When N trapped at a vacancy of V in V2AlC (P63/mmc) (N next to 3 Al and 2 V) is calculated with r2SCAN, the minimum N-Al distance is 1.88 Å, the minimum N-V distance is 2.00 Å, the N distance to the closest unrelaxed Al site (occupied sites only) is 1.62 Å and the N displacement from the center of the nearest V vacancy is 3.5 Å.
We ran PBE0-D3(BJ)/SMD//B3LYP-D4 on the O-O-bond-conserving cleavage of the Si-N bond of Si(NH2)(OH)2-NHSiH3 by anionic HO2⁻ in water (cluster model of silicon nitride) (with 3 extra explicit water molecules and 1 M etchant, via an associative route) (remark: this method missed its lab check) and found that its free energy of the product complex with respect to the isolated reactants at 25 °C is -23.7 kJ/mol.
When gallium-doped Zn2SnO4 (P4122) (Ga on 3.12% of Zn sites, 7.7 × 10²⁰ Ga atoms per cm³) (neutral dopant in a periodic supercell, site coordinated by 6 O, undoped r2SCAN lattice parameters, site symmetry 2, without SOC) is calculated with r2SCAN (remark: the same calculation in HSE06 missed its lab check; another form is close in energy, and other methods may prefer it), the calculated band gap change of the undoped host at the same electron concentration in a jellium background is -0.010 eV, the increase in the optical gap ΔEg,opt (undoped host, equal electron density in jellium) is 0.955 eV, the conductivity effective mass of the undoped host with an equal electron concentration in jellium is 0.398 m_e and the bare plasma energy of the jellium-doped host at the same electron density is 1.63 eV.
We ran r2SCAN-D4//ωB97X-D3(BJ) on the post-reactive complex for AlF3 + SnCl4 → AlClF2 + SnCl3F (ligand exchange, gas phase) (singlet state) (remark: not checked against measurements) and found that its relative enthalpy at 298 K (vs. separated reactants) is -80.0 kJ/mol.
We ran r2SCAN on an added oxygen atom in amorphous TiB2 (in one cell, at the highest saddle of the easiest endless path, with nearby atoms B 1.36, Ti 1.90, Ti 2.04, Ti 2.40 Å away) (remark: a learned potential made the glass) and found that its net Bader charge of the oxygen atom is -1.53 e, its rough estimate of the partial volume of oxygen is 9.5 Å³ and its largest displacement of any host atom (here B) is 1.51 Å.
When SiHMe3 adsorbed on fluorinated rutile TiO2(110), with 5.2 terminal F and 5.2 bridging F per nm² (non-dissociative adsorption, θ = 0.87 nm⁻²) is calculated with ωB97M-V//r2SCAN+rVV10 (remark: not checked against measurements; depends on the slab's thickness; the surface is metastable, as it has a lower form; at best metastable, as a reacted form is lower in r2SCAN+rVV10), the adsorption energy E_ads (negative = exothermic) is -0.36 eV.
We ran r2SCAN+rVV10 on the reaction Mg-O + HF → Mg-F + H-O of one molecule with one Mg-O bond in amorphous MgAl2O4 (at one 2.01 Å bond picked for a low transition state, with the attacked Mg bonded to 5 O, and the leaving O to 2 Al and 1 Mg at angles of 98° and 151° to the bond) (remark: this method missed its lab check on reaction energies; a learned potential made the glass; other bonds change too; the search is unsure in glasses with a metal; the attacked bond doesn't fully break) and found that its E(product) − E(empty glass) − E(free molecule) is -1.07 eV.
We ran RPBE//rev-vdW-DF2 on Ti(CH3)Cl3 adsorbed on Si-terminated C54-TiSi2(111) precovered with 17.6 H per nm² (1.36 nm² cell) (remark: the same calculation in rev-vdW-DF2 missed its lab check on clean surfaces; the surface itself rearranges; the layer rearranges into a higher form than its reference, and a lower one may exist; it may split as it lands; the layer has a lower arrangement that the search missed; the search may have missed a lower arrangement of the layer; may include a further rebuilding of the surface) and found that its E_ads (negative if bound) is 1.29 eV.